Computed values

[r2SCAN+rVV10] D022 TaPd3 [I4/mmm], Cd substituting for Ta, 1 in 9: DOS near E_F (about ±0.4 eV) = 0.397 states/eV per atom
[hybrid DFT (HSE06)] V4AlSe8 [F-43m], neutral Se interstitial, 26-atom cell: DOS near E_F (about ±0.4 eV) = 0.018 states/eV per atom, total magnetic moment per cell = 12 μB, maximum local spin moment = 1.948 μB
[DFT (r2SCAN)] Y2Nb2C3 [P-1, triclinic], Nb_i (q = 0), 35-atom cell: DOS near E_F (about ±0.4 eV) = 0.434 states/eV per atom
[r2SCAN+rVV10] Au5Sn [R32, rhombohedral], Pb_Sn, 1 in 4: DOS near E_F (about ±0.4 eV) = 0.254 states/eV per atom